Simulation summary

CHGNet 0.3.0 (machine-learned potential) run on SnSi7 [I-42m, no. 121], in the GeSi7 lattice finished: lowest zone-centre optic mode frequency (negative when imaginary) = 78.94 cm^-1
PET-OMat-S (machine-learned potential) run on HfNiC2 [P4/nmm] finished: E_form = -0.27 eV/atom
PBEsol+SOC run on Hf2Co2Ag [P4/mbm, no. 127] finished: DOS within ~0.2 eV of E_F = 0.795 states/eV per atom
N12 run on Nb2WReS8 [Pmm2, no. 25] finished: DOS within ~0.4 eV of E_F = 0.485 states/eV per atom